Calculated properties

r²SCAN with half a core hole gives an O atom (neighbours Zn at 1.96 Å (which has 4 O), Zn at 1.99 Å (4 O), In at 2.15 Å (6 O), In at 2.16 Å (6 O)) in In-Ga-Zn oxide (amorphous, 2:1:1 metal atomic ratio) (no defects, quench no. 4, restructured to lower energy, spectral broadening 1 eV, energy calibration based on the experimental peak position of ZnO) (remark: such values missed their lab check; a learned potential made the glass) an E_onset (O K-edge, σ = 0.25 Mb) of 531.91 eV, a center of gravity of the O K-edge absorption from 528 to 548 eV of 538.75 eV, an O K-edge XANES peak energy (peak 1 of 5) of 533.7 eV, an O K-edge absorption peak energy (2nd of 5 peaks) of 536.0 eV, an O K-edge absorption peak energy (3rd of 5 peaks) of 537.9 eV and an energy position of peak 4 of 5 in the O K-edge X-ray absorption near-edge structure of 540.1 eV. r²SCAN with a full core hole predicts that an O atom (neighbours Zn at 1.85 Å (which has 3 O), Ga at 1.90 Å (4 O), In at 2.12 Å (3 O); 2.68 Å from the defect) at an O vacancy (charge 0; the missing O was bonded to 2 In and 1 Zn; nearest metals In at 2.1 Å, In at 2.2 Å, Zn at 2.5 Å, Zn at 2.8 Å and Zn at 3.6 Å) in low-density non-crystalline InGaZnO4 (mass density 4.75 g/cm³) (1 eV smearing, energy calibration from the experimental ZnO peak position) (remark: such values missed their lab check; a learned potential made the glass) has an E_onset (O K-edge, σ = 0.25 Mb) of 531.47 eV, a center of gravity of the O K-edge absorption from 528 to 548 eV of 538.51 eV, an O K-edge XANES peak energy (peak 1 of 4) of 534.9 eV, an O K-edge absorption peak energy (2nd of 4 peaks) of 538.2 eV, an O K-edge absorption peak energy (3rd of 4 peaks) of 541.5 eV and an energy position of peak 4 of 4 in the O K-edge X-ray absorption near-edge structure of 545.4 eV. r²SCAN with a full core hole predicts that an O atom (neighbours Ga at 1.82 Å (which has 4 O), Zn at 1.95 Å (4 O), In at 2.16 Å (5 O)) in In-Ga-Zn oxide (amorphous, 1:1:4 metal atomic ratio) (quenched structure 3, no defects, broadening of 1 eV, energy axis shifted so the ZnO peak matches experiment) (remark: such values missed their lab check; a learned potential made the glass) has an E_onset (O K-edge, σ = 0.25 Mb) of 531.90 eV, a center of gravity of the O K-edge absorption from 528 to 548 eV of 538.48 eV, an O K-edge XANES peak energy (peak 1 of 4) of 533.2 eV, an O K-edge absorption peak energy (2nd of 4 peaks) of 535.9 eV, an O K-edge absorption peak energy (3rd of 4 peaks) of 542.9 eV and an energy position of peak 4 of 4 in the O K-edge X-ray absorption near-edge structure of 545.9 eV. r²SCAN with a full core hole gives an O atom (neighbours In at 2.08 Å (which has 4 O), In at 2.09 Å (5 O), In at 2.63 Å (6 O); 3.28 Å from the defect) at an O vacancy (charge 0; the missing O was bonded to 3 In and 1 Ga; nearest metals In at 1.9 Å, In at 2.2 Å, In at 2.5 Å, Ga at 3.1 Å and Ga at 3.5 Å) in amorphous ternary oxide containing indium and gallium in a mole ratio of 3 to 1 (1 eV smearing, energy calibration from the experimental ZnO peak position) (remark: such values missed their lab check; a learned potential made the glass; it may ionize in a larger cell; includes a lasting rearrangement of the glass) an E_onset (O K-edge, σ = 0.25 Mb) of 529.87 eV, a center of gravity of the O K-edge absorption from 528 to 548 eV of 537.98 eV, an O K-edge XANES peak energy (peak 1 of 2) of 533.0 eV and an O K-edge absorption peak energy (2nd of 2 peaks) of 537.5 eV. r²SCAN with half a core hole predicts that an O atom (neighbours Ga at 1.91 Å (which has 4 O), Zn at 2.01 Å (4 O), Zn at 2.02 Å (4 O), In at 2.47 Å (6 O)) in amorphous In-Ga-Zn oxide (In:Ga:Zn = 3:1:1) (defect-free, quenched sample 1, 1 eV broadening, energy scale calibrated to ZnO's measured peak) (remark: such values missed their lab check; a learned potential made the glass) has an E_onset (O K-edge, σ = 0.25 Mb) of 532.08 eV, a center of gravity of the O K-edge absorption from 528 to 548 eV of 538.59 eV and an energy position E_max of the only O K-edge XAS maximum of 536.8 eV. LAK with a full core hole on r²SCAN geometries predicts that an O atom (neighbours Ga at 1.83 Å (which has 4 O), Ga at 1.89 Å (4 O), Zn at 2.01 Å (4 O)) in In-Ga-Zn oxide (amorphous, 1:3:2 metal atomic ratio) (quenched structure 4, no defects, broadening of 1 eV, energy axis shifted so the ZnO peak matches experiment) (remark: such values missed their lab check; a learned potential made the glass) has an E_onset (O K-edge, σ = 0.25 Mb) of 532.61 eV, a center of gravity of the O K-edge absorption from 528 to 548 eV of 538.62 eV and an energy position E_max of the only O K-edge XAS maximum of 536.6 eV. r²SCAN with a full core hole predicts that an O atom (neighbours In at 2.11 Å (which has 5 O), In at 2.15 Å (5 O), In at 2.18 Å (6 O), In at 2.35 Å (6 O)) in In-Ga-Zn oxide (amorphous, 10:1:1 metal atomic ratio) (quenched structure 4, no defects, broadening of 1 eV, energy axis shifted so the ZnO peak matches experiment) (remark: such values missed their lab check; a learned potential made the glass) has an E_onset (O K-edge, σ = 0.25 Mb) of 531.20 eV, a center of gravity of the O K-edge absorption from 528 to 548 eV of 538.71 eV, an O K-edge XANES peak energy (peak 1 of 3) of 532.8 eV, an O K-edge absorption peak energy (2nd of 3 peaks) of 535.2 eV and an O K-edge absorption peak energy (3rd of 3 peaks) of 540.5 eV. LAK with a full core hole on r²SCAN geometries predicts that an O atom (neighbours In at 2.11 Å (which has 6 O), In at 2.17 Å (6 O), In at 2.19 Å (5 O), Zn at 2.23 Å (5 O)) in In-Ga-Zn oxide (amorphous, 3:1:2 metal atomic ratio) (quenched structure 3, no defects, broadening of 1 eV, energy axis shifted so the ZnO peak matches experiment) (remark: such values missed their lab check; a learned potential made the glass) has an E_onset (O K-edge, σ = 0.25 Mb) of 531.24 eV, a center of gravity of the O K-edge absorption from 528 to 548 eV of 538.23 eV, an O K-edge XANES peak energy (peak 1 of 4) of 533.3 eV, an O K-edge absorption peak energy (2nd of 4 peaks) of 535.6 eV, an O K-edge absorption peak energy (3rd of 4 peaks) of 537.7 eV and an energy position of peak 4 of 4 in the O K-edge X-ray absorption near-edge structure of 540.5 eV. LAK with a full core hole on r²SCAN geometries gives an O atom (of a hydroxyl; neighbours Zn at 2.05 Å (which has 4 O), In at 2.16 Å (6 O), In at 2.16 Å (6 O); H at 1.015 Å; 1.01 Å from the defect) at interstitial H (charge +1; as a hydroxyl; nearest metals Zn at 2.2 Å, Zn at 2.3 Å, In at 2.7 Å, In at 2.7 Å and In at 2.8 Å) in In-Ga-Zn oxide (amorphous, 4:1:1 metal atomic ratio) (1 eV smearing, energy calibration from the experimental ZnO peak position) (remark: such values missed their lab check; a learned potential made the glass; includes a lasting rearrangement of the glass) an E_onset (O K-edge, σ = 0.25 Mb) of 533.41 eV, a center of gravity of the O K-edge absorption from 528 to 548 eV of 539.81 eV, an O K-edge XANES peak energy (peak 1 of 2) of 538.0 eV and an O K-edge absorption peak energy (2nd of 2 peaks) of 540.3 eV. r²SCAN with a full core hole gives an O atom (neighbours In at 2.05 Å (which has 5 O), In at 2.09 Å (5 O), In at 2.18 Å (6 O); 2.54 Å from the defect) at an O vacancy (charge 0; the missing O was bonded to 4 In; nearest metals In at 1.9 Å, In at 2.1 Å, In at 2.2 Å, In at 2.4 Å and Zn at 3.5 Å) in amorphous ternary oxide containing indium and zinc in a mole ratio of 1 to 1 (1 eV smearing, energy calibration from the experimental ZnO peak position) (remark: such values missed their lab check; a learned potential made the glass; it may ionize in a larger cell) an E_onset (O K-edge, σ = 0.25 Mb) of 531.28 eV, a center of gravity of the O K-edge absorption from 528 to 548 eV of 538.20 eV, an O K-edge XANES peak energy (peak 1 of 2) of 532.7 eV and an O K-edge absorption peak energy (2nd of 2 peaks) of 537.2 eV. r²SCAN with a full core hole gives an O atom (neighbours Ga at 1.84 Å (which has 4 O), Zn at 2.09 Å (4 O), In at 2.23 Å (6 O), In at 2.30 Å (6 O)) in In-Ga-Zn oxide (amorphous, 2:1:2 metal atomic ratio) (quenched structure 4, no defects, broadening of 1 eV, energy axis shifted so the ZnO peak matches experiment) (remark: such values missed their lab check; a learned potential made the glass) an E_onset (O K-edge, σ = 0.25 Mb) of 531.96 eV, a center of gravity of the O K-edge absorption from 528 to 548 eV of 538.68 eV, an O K-edge XANES peak energy (peak 1 of 4) of 534.0 eV, an O K-edge absorption peak energy (2nd of 4 peaks) of 537.9 eV, an O K-edge absorption peak energy (3rd of 4 peaks) of 541.2 eV and an energy position of peak 4 of 4 in the O K-edge X-ray absorption near-edge structure of 546.1 eV. LAK with a full core hole on r²SCAN geometries predicts that an O atom (neighbours Ga at 1.82 Å (which has 4 O), In at 2.03 Å (5 O), Zn at 2.16 Å (5 O)) in In-Ga-Zn oxide (amorphous, 1:3:6 metal atomic ratio) (quenched structure 1, no defects, broadening of 1 eV, energy axis shifted so the ZnO peak matches experiment) (remark: such values missed their lab check; a learned potential made the glass) has an E_onset (O K-edge, σ = 0.25 Mb) of 531.28 eV, a center of gravity of the O K-edge absorption from 528 to 548 eV of 538.44 eV, an O K-edge XANES peak energy (peak 1 of 3) of 535.2 eV, an O K-edge absorption peak energy (2nd of 3 peaks) of 539.7 eV and an O K-edge absorption peak energy (3rd of 3 peaks) of 546.3 eV.